DFT results

Q: What does r2SCAN+rVV10 give for an unsupported 6-cation-layer (001) slab cleaved from ferroelectric o-Hf₀.₅Zr₀.₅O₂ (Pca21) (polar axis: c, cation order: alternating Hf/Zr planes, cell: 1×2 (53 Å²), adsorbates per cell: 1 OH⁻ (positive face) and 1 H⁺ (negative face)) (remark: not checked against measurements)?
A: The average metal–oxygen bond distance for O bonded to 2 cations at the negatively poled surface is 1.98 Å, the average net Bader charge of O with 2 cation neighbors at the P− surface is -1.24 e, the average metal–oxygen bond distance for O bonded to 3 cations at the negatively poled surface is 2.13 Å, the average net Bader charge of O with 3 cation neighbors at the P− surface is -1.34 e, the average metal–oxygen bond distance for O bonded to 4 cations at the negatively poled surface is 2.24 Å and the average net Bader charge of O with 4 cation neighbors at the P− surface is -1.37 e.